DFT results

UCuP2 [P4/nmm, no. 129] by HSE06 (remark: doubtful: it includes the strain energy of another functional's geometry) -> heat of formation -0.92 eV per atom